Calculations on RbCrC₂O₆ in R-3, no. 148 with r2SCAN+rVV10 yield a largest atomic spin magnetic moment of 2.582 μ_B.

Calculations on Pt substituting for Zn in chalcopyrite ZnSiP2 in I-42d (25% Pt) with OFR2 yield a largest atomic spin magnetic moment of 0.000 μ_B.

Calculations on Ca6VO8 in Fm-3m with HSE yield a largest atomic spin magnetic moment of 1.006 μ_B.

Calculations on P replacing O (P_O) (next to 6 Sr) in ordered Ba₀.₂₅Sr₀.₇₅O in Pm-3m, no. 221 (1 out of 16) with GGA-PBEsol (remark: doubtful: differences from other cells or methods may come from unequal k-meshes, smearings or other settings) yield a largest atomic spin magnetic moment of 0.509 μ_B.